Simulation summary

The etch step Cl2(g) → Cl (near the surface, with no covalent bond to it) + Cl (on a further Si), with none of the surface's bonds parted (the first reaction of Cl2 near the Si-Ge back bond of (*Ge)SiCl3; once the site has reacted with 2 Cl2; Ge in place of three of the site's Si neighbours) on Cl-terminated Si(100)-(2×1), one Cl per dimer atom (surface area of 1.18 nm² per cell) was studied in rev-vdW-DF2//r2SCAN+rVV10 (remark: not checked against measurements; includes the strain of a crowded layer), where its adsorption energy of the unreacted molecule (negative = exothermic) equals -0.19 eV.